Calculated properties

reactant complex of the gas-phase protolysis Ir(hfac)(CO)2 + N2H4 → Ir(NH2NH)(CO)2 + Hhfac, singlet; Hhfac: hexafluoroacetylacetone (enol), hfac: hexafluoroacetylacetonate
functional: ωB97X-D3(BJ)
H–O distance (bond formed in the reaction): 2.32 Å
H-O MBO (bond formed on reaction): 0.00

reactant complex of the gas-phase protolysis Cu(P(CH3)3)(acac) + CH3OH → Cu(P(CH3)3)(CH3O) + Hacac, singlet; Hacac: acetylacetone (enol), acac: acetylacetonate
functional: ωB97X-D3(BJ)
H–O distance (bond formed in the reaction): 1.76 Å
H-O MBO (bond formed on reaction): 0.07